Compound, Space group, Case, Method, Remark, Result
monolayer of WSe2, -, "one impact of a neutral 25 eV Kr atom, incident along the normal, on a line that passes 0.51 Å from Se at the top and 1.48 Å from W 1.7 Å below the top, slab at 0 K, depths below the host's highest atom, negative above it", r²SCAN molecular dynamics, "one trajectory, not a mean", instantaneous depth of the bombarding particle 73.6 fs into the trajectory -1.19 angstrom; instantaneous depth of the bombarding particle 107 fs into the trajectory -1.71 angstrom; instantaneous depth of the bombarding particle 135.2 fs into the trajectory -2.36 angstrom; instantaneous depth of the bombarding particle 161.4 fs into the trajectory -3.01 angstrom; instantaneous depth of the bombarding particle 187.3 fs into the trajectory -3.65 angstrom
"bare tetragonal SrTiO3(001), TiO2-ended", -, "ordered monolayer of the amine C12H27N (R-NH2 → RNH2*, R = dodecyl)", optB88-vdW on rev-vdW-DF2 geometries, this kind of calculation missed its lab check, more stable of the coverages 3.3 and 4.95 by energy per molecule 3.30 molecules/nm²
AlCl3* → AlCl2* + Cl* step on Al/Sc-terminated Al3Sc(111) carrying 2.5 preadsorbed acetylacetonate (acac) ligands per nm², -, "2.03 nm² cell, acac: acetylacetonate", harmonic transition-state theory on RPBE//rev-vdW-DF2, "the layer rearranges into a higher form than its reference, and a lower one may exist; the barrier may be too high, as the path starts above the reactants' lowest state; may be too fast, as any rise to the separated fragments isn't counted", log10 k_f(200 °C) in s⁻¹ 11.3; log10 k_f(300 °C) in s⁻¹ 11.5; log10 k_f(400 °C) in s⁻¹ 11.6
gaseous Ti(NMe2)3(SMe), -, name: tris(dimethylamido)(methanethiolato)titanium, ωB97M-V without VV10//ωB97X-D3(BJ), not checked against measurements, mean electronic polarisability at zero frequency 27.3 Å³
B substituting for Si at the coincidence interface of tetragonal MoSi2(110) with bcc Ta(110), -, "most strongly compressed Si site, area per solute 1.06 nm², surface cells matched 3:7, θ = 24.7°, ε(Ta) = 1.4% and -3.1%", r2SCAN, "not checked against measurements; an idealized interface, with no sites tried inside the Ta", segregation energy relative to a substitutional site in bulk MoSi2 (negative = favorable segregation) 0.09 eV
"missing O atom with N added, near the boundary of amorphous HfO2 on amorphous InGaZn4O7", -, 0.2 angstroms inside the HfO2 (amorphous) from interface 1, HISS, one site in one model; a metastable level in HSE06; includes a wider rearrangement of the stack; the same calculation in HSE06 missed its lab check, (+4/+3) charge transition level above the a-InGaZn4O7 VBM 2.80 eV; (+3/+2) charge transition level above the a-InGaZn4O7 VBM 2.18 eV
"a-HfO2 with each replaced O exchanged for 2 F, 0.8 per nm², starting from the bare surface", -, "recoil ejection of HfF from the surface, kick along the outward normal to the entire HfF group with the ligands it shares with neighbours, 5 Hf–O and 1 F–Hf surface bonds, Hf 1.08 Å beneath the top atom, cell area 1.19 nm², 0 K", r²SCAN molecular dynamics, not checked against measurements; it passes close to another atom; a learned potential made the glass; the threshold for a recoil of one of its atoms alone could be quite different, "ejection threshold energy, Hf leaving as HfFO2 19.9 eV"
reactant complex of the gas-phase abstraction Sc(acac)3 + OH → Sc(CH3C(O)CHC(CH2)O)(acac)2 + H2O, -, doublet; acac: acetylacetonate, ωB97X-D3(BJ), -, S − S(separated reactants) at 298 K and 1 bar -124.6 J/(mol K); d(C–O) of the additional bond between the reactants 2.32 angstrom; MBO(C–O) for the additional bond between reactants 1 and 2 0.22; overall charge on the first reactant's atoms by Hirshfeld (stockholder) partitioning 0.16 e; α minus β electron population on the first reactant's atoms 0.23
a-InGaO (In:Ga = 1:2), -, "Ga atom (bonded to 4 O; 3.78 Å from the defect) at interstitial H (charge -1; as a hydroxyl; nearest metals Ga at 2.5 Å, Ga at 2.6 Å, In at 2.9 Å, In at 3.1 Å and Ga at 3.3 Å)", HSE06 on r²SCAN geometries, "such values missed their lab check; a learned potential made the glass; it may ionize in a larger cell; metals trap two of the electrons, and in HSE06 such forms are almost never as stable as charge +1", ⁷¹Ga NMR quadrupolar coupling parameter C_Q -20.7 MHz
SiO2 on Si(001) (model 3), -, "Si dangling bond (backed by three Si, a centre of the Pb family) with added O near the interface, 0.9 Å into the Si from interface 1", HISS, one site in one model; shallow levels aren't counted; a lower structure may be missing; the passivant also bonds to other atoms; includes a wider rearrangement of the stack; its rebonding leaves an atom further out short of a bond, ground-state charge state in the p-type limit (E_F at the Si VBM) 1 e; stable charge state at the Si CBM 0.00 e
a free-standing (001) film of 6 cation layers cut from monoclinic (P21/c) ZrO2, -, "2×1 cell, bare, doped with 2 Nd for Zr and 1 O vacancy per 54 Å² cell, dopants in the outermost cation layer", r²SCAN+rVV10, this method missed its lab check; includes a lasting rearrangement of the host; the doped film is only metastable with the dopants in the middle; includes a rearrangement of a face with the dopants in the middle, Nd dopant segregation energy from the center of the film (negative favors segregation) -0.664 eV per Nd
ordered Hf0.5Zr0.5O2, #65, "Pd substituting for Hf, Δμ_i = 0 for all elements, relative to the elemental phases", HSE06, a hybrid suits this metal reservoir poorly; not checked against measurements, E_form (E_F at midgap) 10.01 eV; equilibrium charge state for a mid-gap Fermi level -2 e; formation energy at the VBM for charge state 0 10.64 eV; formation energy at the VBM for charge state -1 12.89 eV; formation energy at the VBM for charge state -2 15.37 eV; formation energy at the VBM for charge state -3 19.29 eV
C-type yttrium oxide, -, "Y vacancy, Y site type: 6 × O at mean 2.28 Å, spin polarization 0 μB at q = -1 and 1 μB at q = -2, metastable minimum used for q = -1", r²SCAN + one-dimensional multiphonon theory with HSE06 coupling, "one charge is never the lowest (negative U); a lower electronic state was found; the host also self-traps holes; other routes probably dominate; near or past the s-wave limit, so it only shows fast capture; such values missed their lab check badly, and real capture can be far faster", "direct NMP hole capture cross section, 300 K, charge state -2 1.3e-13 cm²"
"near-interface Ge vacancy, SiO2 on relaxed (001) Si0.25Ge0.75", -, "Si0.25Ge0.75 side of interface 2, d = 3.3 Å, NN = 3 Ge + 1 Si", HSE06, one site in one model; a nearby site is lower; a lower state of another sort isn't counted; this method missed its lab check, "(-1/-2) charge transition level above the a-SiO2 VBM 5.01 eV; separation between the amorphous SiO2 conduction-band edge and the -1/-2 trap level, E_C − E_t 2.46 eV"
alpha-Al2O3, R-3c, "Mg on Al's site next to interstitial H, net spin 1 μB at charge +1 and 0 μB at charge 0, in a metastable form at charge +1", DD-r²SCAN, "one charge is never the lowest (negative U); from an extrapolated curve; such barriers missed their lab check, and real ones can be far lower", "ΔE_b for hole capture, q = 0 (classical, from potential energy curves along the configuration coordinate) 0.02 eV; non-radiative hole-capture barrier by Marcus theory, starting from charge state 0 0.03 eV"
"In-Ga-Zn oxide (amorphous, 3:2:1 metal atomic ratio)", -, "In atom (bonded to 5 O at 2.08 to 2.23 Å), defect-free, melt-quenched sample 5", HSE06 on r²SCAN geometries, "such values missed their lab check, which had only other elements; a learned potential made the glass; the sign means little, as η is near 1", indium-115 quadrupolar coupling C_Q 234 MHz
"In-Ga-Zn oxide (amorphous, 1:2:1 metal atomic ratio)", -, "Ga atom (bonded to 6 O; 3.99 Å from the defect) at an O vacancy with one H 2.3 Å away (charge -1; as H on metal; the missing O was bonded to 1 In, 2 Ga and 1 Zn; the metals nearest to the vacant site are Ga at 1.6 Å, In at 1.7 Å, Ga at 2.5 Å, Zn at 2.6 Å and In at 3.7 Å)", r2SCAN, "such values missed their lab check; a learned potential made the glass; metals trap two of the electrons, and in HSE06 such forms are almost never as stable as charge +1", ⁷¹Ga NMR quadrupolar coupling parameter C_Q 20.0 MHz; quadrupolar asymmetry parameter η_Q 0.42
single Bi adatom on clean AlN(10-10), -, -, transition-state theory on r²SCAN+rVV10, this method missed its lab check on barriers; assumes that the spin changes freely along the path, "surface-diffusion hop rate per path, second-lowest-barrier direction, 25 °C 1e-09 s⁻¹; surface-diffusion hop rate per path, second-lowest-barrier direction, 100 °C 2.6e-05 s⁻¹; surface-diffusion hop rate per path, second-lowest-barrier direction, 250 °C 2.8 s⁻¹; surface-diffusion hop rate per path, second-lowest-barrier direction, 400 °C 1700 s⁻¹"
gaseous GaMe2(OMe), -, name: methoxodimethylgallium, binary-encounter-Bethe (BEB) theory on G0W0 levels//ωB97X-D3(BJ), not checked against measurements, electron energy at the peak of the ionisation cross section 78 eV
O vacancy with 2 N in place of 2 O beside it near the interface of amorphous Al2O3 on β-Ga2O3(-201), -, 1.1 angstroms inside the Al2O3 (amorphous) from interface 1, HISS, one site in one model; involves a charge at which two N have bonded as N2 or its anion; the defect moves or rebonds away from this site; includes a wider rearrangement of the stack; the same calculation in HSE06 missed its lab check, (+4/+2) charge transition level above the VBM of β-Ga2O3 1.18 eV; (+2/0) charge transition level above the VBM of β-Ga2O3 3.94 eV
monoclinic zirconia, -, "Y substituting for Zr next to Cl substituting for O, charge -1, spin 1/2, on the O site with 3 Zr at a mean 2.09 Å, about C1 symmetry, nucleus: Y with 6 O at 2.16 to 2.35 Å and 1 Cl at 2.67 Å, part of the defect, 3.65 Å from the atom with the most spin", r²SCAN on HSE06 geometries, -, atomic spin population (Voronoi partitioning) 0.002 electrons
interstitial C at the metastable form of the coincidence interface of C54 TiSi2(001) with N-terminated TiN(111), -, "1.38 nm² per solute atom, 7:19 coincidence of surface unit cells, 4.2° in-plane rotation, strain in TiN of -3.1% and -3.6%, a-axis shortest and c-axis longest", r2SCAN, "this method missed its lab check; an idealized interface, with no sites tried inside the TiN; the clean interface may be only metastable; on the faces it's nearly two separate defects; the fracture surfaces are metastable; the host has moments that may be an artifact; the conductor would break within itself first", "solute-induced change in the work of separation per solute atom in the Rice-Wang model, solute on the TiSi2 side after fracture (negative = embrittling) -1.23 eV; ΔW_sep (solute on the TiSi2 fracture surface) -0.14 J/m^2"
dissociative electron capture by MoCl5(OH) in the gas phase giving MoCl5 + OH⁻, -, -, CCSD(T)//ωB97X-D3(BJ), not checked against measurements; some of this molecule's thresholds have a large triples correction, reaction threshold energy from thermochemistry at 0 K 0.25 eV
bare GaP(110), -, "etch step COF2(g) → COF (on 1 P) + F (on 1 Ga) (COF2 breaking its C-F bond), 1.25 nm² cell", HSE06-D3(BJ)//r²SCAN+rVV10, not checked against measurements; the path starts from an adduct; the saddle covers only a later part of the step; the saddle covers only part of the step, "E_b,rev 0.68 eV"
Al(N(CH3)2)Cl2 adsorbed at the (100) face of NiAl with Al termination, -, -, rev-vdW-DF2, this method missed its lab check on binding energies, Gibbs adsorption energy within the harmonic approximation at 200 °C and 10 Pa -1.65 eV; Gibbs adsorption energy within the harmonic approximation at 300 °C and 10 Pa -1.36 eV; Gibbs adsorption energy within the harmonic approximation at 400 °C and 10 Pa -1.08 eV
"In-Ga-Zn oxide (amorphous, 3:1:2 metal atomic ratio)", -, "In atom (neighbours O at 2.05, 2.08, 2.09, 2.14 and 2.29 Å; nearest metal Ga at 3.03 Å; 2.59 Å from the defect) at an O vacancy (charge +2; the missing O was bonded to 1 In, 1 Ga and 1 Zn; nearest metals Zn at 1.8 Å, Ga at 2.0 Å, In at 2.6 Å, In at 3.3 Å and In at 3.4 Å)", r²SCAN ΔSCF, "not checked against measurements; a learned potential made the glass; the structure isn't a minimum in HSE06; without the cell's charged background, about 0.2 eV higher per unit of positive charge", In 3d core-level binding energy shift relative to the In average in the defect-free film 0.29 eV
WOF4* dissociation into WF4* and O* on the Si-terminated (112) surface of tetragonal WSi2 with 18.5 preadsorbed W atoms per nm², -, slab cell with a surface area of 1.24 nm², optB88-vdW//rev-vdW-DF2, "the same calculation in rev-vdW-DF2 missed its lab check on clean surfaces' barriers; an adsorbed state may be short-lived; it may split as it lands; the barrier may be too high, as the path starts above the reactants' lowest state; the surface itself rearranges; the layer is metastable; further bonds break past the saddle", transition-state energy relative to the adsorbed reactant 0.87 eV
H_1 on monolayer WS2, -, -, r²SCAN+rVV10, this method missed its lab check on barriers, activation energy for adatom hopping along the easiest direction 0.324 eV
hafnium nitride, #225, Ir substituting for Hf, optB86b-vdW on r²SCAN geometries, not checked against measurements, "defect formation energy of dissolved Ir, chemical potentials fixed by bulk Ir and bulk Hf 5.12 eV"
the reaction CH3OH* → CH3O* + H* on Mo(110) precovered with 2.3 acac per nm², -, "1.75 nm² cell, acac: acetylacetonate", RPBE//rev-vdW-DF2, "the layer has a lower arrangement that the search missed; the barrier may be too high, as the path starts above the reactants' lowest state; any barrier to entering the layer is left out", "E_a,app (from the gas-phase reactant) 0.62 eV"
"a single Si adatom on 4H-SiC(0001), with one H on each top Si atom", -, -, transition-state theory on r²SCAN+rVV10, "this method missed its lab check on barriers; the adatom is metastable, as it's lower once it enters or rearranges the surface; it has partly or wholly broken a bond of the surface; the prefactor is assumed, and may be tenfold off", per-path rate constant for hopping in the lowest-barrier direction at 25 °C 4.8e-09 s⁻¹; per-path rate constant for hopping in the lowest-barrier direction at 100 °C 0.00011 s⁻¹; per-path rate constant for hopping in the lowest-barrier direction at 250 °C 10 s⁻¹; per-path rate constant for hopping in the lowest-barrier direction at 400 °C 6200 s⁻¹
amorphous In2O3 (a-In2O3), -, "In atom (bonded to 6 O at 2.14 to 2.38 Å), defect-free, melt-quenched sample 7", r2SCAN, "such values missed their lab check, which had only other elements; a learned potential made the glass", indium-115 quadrupolar coupling C_Q 137 MHz; quadrupolar asymmetry parameter η_Q 0.71